Compound, Symmetry, Functional, Result
MgScZn, "P-62m, no. 189", PET-OMat-S (machine-learned potential), elastic constant C44 57.15 GPa; Hill-averaged Poisson ratio 0.282; longitudinal acoustic velocity (polycrystalline average) 5.188 km s⁻¹; transverse acoustic velocity v_T in polycrystalline form 2.860 km s⁻¹; Debye temperature from elastic wave velocities 349.9 K
BaRhSiO6, "P312, no. 149", hybrid DFT (HSE06), elastic constant C44 37.49 GPa; maximum atom-resolved spin moment 1.301 Bohr magnetons; Hill-averaged Poisson ratio 0.319; longitudinal acoustic velocity (polycrystalline average) 5.988 km s⁻¹; transverse acoustic velocity v_T in polycrystalline form 3.085 km s⁻¹; Debye temperature from elastic wave velocities 430.8 K
In5AlP4Sb2, "P3m1, no. 156", DFT-PBEsol, elastic constant C44 22.88 GPa; Hill-averaged Poisson ratio 0.303; estimated Vickers hardness (empirical correlation) 3.941 GPa; longitudinal acoustic velocity (polycrystalline average) 4.344 km s⁻¹; transverse acoustic velocity v_T in polycrystalline form 2.308 km s⁻¹; Debye temperature from elastic wave velocities 254.8 K
Zr2PtAu, "P4/mmm, no. 123", DFT-PBEsol, elastic constant C44 81.97 GPa; unscreened plasma energy averaged over polarisation directions 6.919 eV; intraband plasma frequency ω_p (E ∥ ab) 7.131 eV; c-axis unscreened plasma energy 6.475 eV; orientationally averaged ρλ figure of merit 6.141 10⁻¹⁶ Ω m²; resistivity–mean free path product in the basal plane 5.676 10⁻¹⁶ Ω m²
BaCo2O6, P-31m, PET-OMat-S (machine-learned potential), elastic constant C44 34.55 GPa; ω_max(Γ) of the simulation cell 609.8 1/cm; Hill-averaged Poisson ratio 0.349; longitudinal acoustic velocity (polycrystalline average) 5.131 km s⁻¹; transverse acoustic velocity v_T in polycrystalline form 2.471 km s⁻¹; Debye temperature from elastic wave velocities 346.9 K
TaRhFe, "P63/mmc, no. 194", PET-OMat-S (machine-learned potential), elastic constant C44 70.19 GPa; Hill-averaged Poisson ratio 0.311; longitudinal acoustic velocity (polycrystalline average) 5.179 km s⁻¹; transverse acoustic velocity v_T in polycrystalline form 2.712 km s⁻¹; Debye temperature from elastic wave velocities 374.5 K
Au2PtZn4, "R-3m, no. 166", PET-MAD-S 1.6 (machine-learned potential), elastic constant C44 18.54 GPa; Hill-averaged Poisson ratio 0.399; longitudinal acoustic velocity (polycrystalline average) 3.238 km s⁻¹; transverse acoustic velocity v_T in polycrystalline form 1.326 km s⁻¹; Debye temperature from elastic wave velocities 176.1 K
In2Al2PSb3, "R3m, no. 160", DFT-PBEsol, elastic constant C44 22.86 GPa; Hill-averaged Poisson ratio 0.287; estimated Vickers hardness (empirical correlation) 3.923 GPa; longitudinal acoustic velocity (polycrystalline average) 4.262 km s⁻¹; transverse acoustic velocity v_T in polycrystalline form 2.328 km s⁻¹; Debye temperature from elastic wave velocities 250.3 K
SnGeSi8, R3m, DFT-PBEsol, elastic constant C44 45.70 GPa; Hill-averaged Poisson ratio 0.253; estimated Vickers hardness (empirical correlation) 7.310 GPa; longitudinal acoustic velocity (polycrystalline average) 6.757 km s⁻¹; transverse acoustic velocity v_T in polycrystalline form 3.885 km s⁻¹; Debye temperature from elastic wave velocities 461.7 K
CsZnSbBr6, P312, PET-OMat-S (machine-learned potential), elastic constant C44 4.18 GPa; ω_max(Γ) of the simulation cell 181.3 1/cm; Hill-averaged Poisson ratio 0.330; longitudinal acoustic velocity (polycrystalline average) 2.221 km s⁻¹; transverse acoustic velocity v_T in polycrystalline form 1.118 km s⁻¹; Debye temperature from elastic wave velocities 108.6 K
GaAl5P5Sb, "P3m1, no. 156", PET-OMat-S (machine-learned potential), elastic constant C44 37.38 GPa; Hill-averaged Poisson ratio 0.263; estimated Vickers hardness (empirical correlation) 6.136 GPa; longitudinal acoustic velocity (polycrystalline average) 6.487 km s⁻¹; transverse acoustic velocity v_T in polycrystalline form 3.680 km s⁻¹; Debye temperature from elastic wave velocities 433.5 K
MgLuCu2, Fm-3m, hybrid DFT (HSE06), elastic constant C44 24.34 GPa; Hill-averaged Poisson ratio 0.353; longitudinal acoustic velocity (polycrystalline average) 3.672 km s⁻¹; transverse acoustic velocity v_T in polycrystalline form 1.752 km s⁻¹; Debye temperature from elastic wave velocities 224.1 K